{"compound": "C40 TaSi2", "space_group": "P6422", "system": "(11-20) surface, 10.3 Å film", "method": "HSEsol", "work function φ [eV]": 4.29, "observed": "TaSi2 (P6222): work function = 4.71 eV (298 K)"}
{"compound": "YIn2Sc3Pd6", "space_group": "Immm", "method": "DFT-r2SCAN", "electronic density of states near the Fermi level (within about 0.4 eV) [states/eV per atom]": 0.530, "arithmetic mean of the Voigt and Reuss shear moduli [GPa]": 34.58, "Young's modulus E in the Hill approximation [GPa]": 94.62, "νH": 0.368, "longitudinal acoustic velocity (polycrystalline average) [km/s]": 4.465, "S-wave velocity of the polycrystalline material [km/s]": 2.039}
{"compound": "monoclinic Sc4Pb3Ge5", "space_group": "Cm", "method": "DFT-PBEsol", "average volume per atom [Å³ per atom]": 20.6}
{"compound": "cubic AgBC4N4", "space_group": "P-43m", "system": "Ni on the Ag site (Ni(Ag)), 1 of 4 replaced", "method": "r2SCAN+rVV10", "total spin moment per cell [μB]": 1, "maximum spin magnetic moment on a single atom [μB]": 1.006}
{"compound": "tetragonal W2RuPt", "space_group": "I4/mmm", "system": "neutral Pt on the W site (Pt(W)), 32-atom host supercell", "method": "AM05", "electronic density of states near the Fermi level (within about 0.4 eV) [states/eV per atom]": 0.553}
{"compound": "monoclinic ordered Cu2Si0.5Ge0.5Te3", "space_group": "Cm", "method": "DFT-r2SCAN", "formation enthalpy [eV atom⁻¹]": -0.11}
{"compound": "ZrTeHI", "system": "Sb on the Te site (Sb(Te)) in a sheet, 1 of 9 replaced", "method": "DFT-HSE06", "calculated maximum bandgap in the neighbourhood of the Fermi energy [eV]": 1.287, "calculated electronic gap between occupied and empty levels [eV]": 0.588, "total spin moment per cell [μB]": 1, "maximum spin magnetic moment on a single atom [μB]": 0.290}
{"compound": "triclinic TaW5Mo3", "space_group": "P-1", "system": "neutral Mo vacancy defect (Vac(Mo)) (site 1 of 4), 36-atom host supercell", "method": "DFT-r2SCAN", "electronic density of states near the Fermi level (within about 0.4 eV) [states/eV per atom]": 0.484}